Computed values

DFT (r2SCAN) predicts that Sr8In2Sn (Immm) has a Sr 4d projected DOS at the Fermi level (states/eV per Sr atom) of 0.35, an In 5s projected DOS at the Fermi level (states/eV per In atom) of 0.010, an In 5p projected DOS at the Fermi level (states/eV per In atom) of 0.14, a Sn 5s projected DOS at the Fermi level (states/eV per Sn atom) of 0.005 and a Sn 5p projected DOS at the Fermi level (states/eV per Sn atom) of 0.079.

DFT (r2SCAN) gives Pd8Au2As (P4/mmm) a Pd 4d projected DOS at the Fermi level (states/eV per Pd atom) of 0.70, an Au 5d projected DOS at the Fermi level (states/eV per Au atom) of 0.24, an As 4s projected DOS at the Fermi level (states/eV per As atom) of 0.078 and an As 4p projected DOS at the Fermi level (states/eV per As atom) of 0.37.

DFT (r2SCAN) predicts that CaLaB12 (Fm-3m) has a Ca 3d projected DOS at the Fermi level (states/eV per Ca atom) of 0.093, a La 5d projected DOS at the Fermi level (states/eV per La atom) of 0.30, a La 4f projected DOS at the Fermi level (states/eV per La atom) of 0.096 and a B 2p projected DOS at the Fermi level (states/eV per B atom) of 0.042.

DFT (r2SCAN) gives Ca3Au2Zn3 (Cmcm) a Ca 3d projected DOS at the Fermi level (states/eV per Ca atom) of 0.58, an Au 5d projected DOS at the Fermi level (states/eV per Au atom) of 0.049 and a Zn 3d projected DOS at the Fermi level (states/eV per Zn atom) of 0.005.

DFT (r2SCAN) predicts that VNiGe (P21/m) has a V 3d projected DOS at the Fermi level (states/eV per V atom) of 1.09, a Ni 3d projected DOS at the Fermi level (states/eV per Ni atom) of 0.47, a Ge 4s projected DOS at the Fermi level (states/eV per Ge atom) of 0.015 and a Ge 4p projected DOS at the Fermi level (states/eV per Ge atom) of 0.14.

DFT (r2SCAN) gives RhZnAl4 (I4_1/amd) a Rh 4d projected DOS at the Fermi level (states/eV per Rh atom) of 0.32, a Zn 3d projected DOS at the Fermi level (states/eV per Zn atom) of 0.013 and an Al 3p projected DOS at the Fermi level (states/eV per Al atom) of 0.36.

DFT (r2SCAN) gives ZrCu4 (I4/m) a Zr 4d projected DOS at the Fermi level (states/eV per Zr atom) of 1.07 and a Cu 3d projected DOS at the Fermi level (states/eV per Cu atom) of 0.096.

DFT (r2SCAN) predicts that La4Co3Ga16 (P4/mmm) has a La 5d projected DOS at the Fermi level (states/eV per La atom) of 0.17, a La 4f projected DOS at the Fermi level (states/eV per La atom) of 0.056, a Co 3d projected DOS at the Fermi level (states/eV per Co atom) of 0.37, a Ga 4s projected DOS at the Fermi level (states/eV per Ga atom) of 0.025 and a Ga 4p projected DOS at the Fermi level (states/eV per Ga atom) of 0.12.

DFT (r2SCAN) predicts that Sc2Mg2Ag2CdTl (P-4m2) has a Sc 3d projected DOS at the Fermi level (states/eV per Sc atom) of 0.67, an Ag 4d projected DOS at the Fermi level (states/eV per Ag atom) of 0.035, a Cd 4d projected DOS at the Fermi level (states/eV per Cd atom) of 0.008, a Tl 6s projected DOS at the Fermi level (states/eV per Tl atom) of 0.012 and a Tl 6p projected DOS at the Fermi level (states/eV per Tl atom) of 0.29.

r²SCAN+rVV10 predicts that Cu2HgGeTe3S (Cm) has a Cu 3d projected DOS at the Fermi level (states/eV per Cu atom) of 0.018, a Hg 5d projected DOS at the Fermi level (states/eV per Hg atom) of 0.001, a Ge 4s projected DOS at the Fermi level (states/eV per Ge atom) of 0.003, a Ge 4p projected DOS at the Fermi level (states/eV per Ge atom) of 0.002, a Te 5s projected DOS at the Fermi level (states/eV per Te atom) of 0.001 and a Te 5p projected DOS at the Fermi level (states/eV per Te atom) of 0.021.

DFT (r2SCAN) predicts that Sc3Cu4Si4 (Immm) has a Sc 3d projected DOS at the Fermi level (states/eV per Sc atom) of 0.36, a Cu 3d projected DOS at the Fermi level (states/eV per Cu atom) of 0.073 and a Si 3p projected DOS at the Fermi level (states/eV per Si atom) of 0.14.

r²SCAN+U predicts that Bi2MgCrO6 (P-1) has a Bi 6s projected DOS at the Fermi level (states/eV per Bi atom) of 0.016, a Bi 6p projected DOS at the Fermi level (states/eV per Bi atom) of 0.010, a Cr 3d projected DOS at the Fermi level (states/eV per Cr atom) of 0.27 and an O 2p projected DOS at the Fermi level (states/eV per O atom) of 0.057.

DFT (r2SCAN) gives Hf3ZrNi2 (Cmcm) a Hf 5d projected DOS at the Fermi level (states/eV per Hf atom) of 0.79, a Zr 4d projected DOS at the Fermi level (states/eV per Zr atom) of 0.70 and a Ni 3d projected DOS at the Fermi level (states/eV per Ni atom) of 0.31.

DFT (r2SCAN) gives WCrB (Pnma) a W 5d projected DOS at the Fermi level (states/eV per W atom) of 0.55, a Cr 3d projected DOS at the Fermi level (states/eV per Cr atom) of 1.10 and a B 2p projected DOS at the Fermi level (states/eV per B atom) of 0.084.

DFT (r2SCAN) predicts that V4Mn3Ga (Pmmm) has a V 3d projected DOS at the Fermi level (states/eV per V atom) of 0.83, a Mn 3d projected DOS at the Fermi level (states/eV per Mn atom) of 0.30, a Ga 4s projected DOS at the Fermi level (states/eV per Ga atom) of 0.023 and a Ga 4p projected DOS at the Fermi level (states/eV per Ga atom) of 0.19.

DFT (r2SCAN) gives PdAgZn4 (F-43m) a Pd 4d projected DOS at the Fermi level (states/eV per Pd atom) of 0.19, an Ag 4d projected DOS at the Fermi level (states/eV per Ag atom) of 0.049 and a Zn 3d projected DOS at the Fermi level (states/eV per Zn atom) of 0.007.

DFT (r2SCAN) gives Ho3Pt2Ga9 (Immm) a Ho 5d projected DOS at the Fermi level (states/eV per Ho atom) of 0.50, a Pt 5d projected DOS at the Fermi level (states/eV per Pt atom) of 0.17, a Ga 4s projected DOS at the Fermi level (states/eV per Ga atom) of 0.034 and a Ga 4p projected DOS at the Fermi level (states/eV per Ga atom) of 0.16.

r²SCAN+U predicts that NiAuO2 (P6_3/mmc) has a Ni 3d projected DOS at the Fermi level (states/eV per Ni atom) of 0.36, an Au 5d projected DOS at the Fermi level (states/eV per Au atom) of 0.57 and an O 2p projected DOS at the Fermi level (states/eV per O atom) of 0.47.

DFT (r2SCAN) predicts that LaCoRhGa2 (P2_1/m) has a La 5d projected DOS at the Fermi level (states/eV per La atom) of 0.68, a La 4f projected DOS at the Fermi level (states/eV per La atom) of 0.064, a Co 3d projected DOS at the Fermi level (states/eV per Co atom) of 0.92, a Rh 4d projected DOS at the Fermi level (states/eV per Rh atom) of 0.30, a Ga 4s projected DOS at the Fermi level (states/eV per Ga atom) of 0.036 and a Ga 4p projected DOS at the Fermi level (states/eV per Ga atom) of 0.34.

DFT (r2SCAN) gives Pd2Pt4Cu (C2/m) a Pd 4d projected DOS at the Fermi level (states/eV per Pd atom) of 1.28, a Pt 5d projected DOS at the Fermi level (states/eV per Pt atom) of 1.34 and a Cu 3d projected DOS at the Fermi level (states/eV per Cu atom) of 0.37.

DFT (r2SCAN) predicts that HfMnRh2 (P4/mmm) has a Hf 5d projected DOS at the Fermi level (states/eV per Hf atom) of 0.17, a Mn 3d projected DOS at the Fermi level (states/eV per Mn atom) of 0.16 and a Rh 4d projected DOS at the Fermi level (states/eV per Rh atom) of 0.19.

DFT (r2SCAN) gives CoNiSb4 (P2/m) a Co 3d projected DOS at the Fermi level (states/eV per Co atom) of 0.29, a Ni 3d projected DOS at the Fermi level (states/eV per Ni atom) of 0.15, a Sb 5s projected DOS at the Fermi level (states/eV per Sb atom) of 0.023 and a Sb 5p projected DOS at the Fermi level (states/eV per Sb atom) of 0.24.

r²SCAN+rVV10 predicts that Ag2CrTe4 (Imma) has an Ag 4d projected DOS at the Fermi level (states/eV per Ag atom) of 0.18, a Cr 3d projected DOS at the Fermi level (states/eV per Cr atom) of 0.22, a Te 5s projected DOS at the Fermi level (states/eV per Te atom) of 0.014 and a Te 5p projected DOS at the Fermi level (states/eV per Te atom) of 0.71.

DFT (r2SCAN) gives Sc2Ti4Si3N3 (C2/c) a Sc 3d projected DOS at the Fermi level (states/eV per Sc atom) of 0.57, a Ti 3d projected DOS at the Fermi level (states/eV per Ti atom) of 0.78, a Si 3p projected DOS at the Fermi level (states/eV per Si atom) of 0.18 and a N 2p projected DOS at the Fermi level (states/eV per N atom) of 0.052.